Calculated properties

hydrogenated amorphous silicon nitride (a-SiN:H, 20 at.% H, Si44N62H26 supercell), reaction Si-N + NH3 → Si-NH2 + H-N of one molecule with one Si-N bond, attack on Si bonded to 4 N, cleaving one typical 1.71 Å bond to N that links 3 Si, at 111° and 131° to that bond / r²SCAN+rVV10 (remark: this method missed its lab check on reaction energies; the glass is a bond-switching model; other bonds change too; the attacked bond doesn't fully break) / reaction energy ΔE referenced to the isolated molecule and the bare glass, negative if favorable 2.26 eV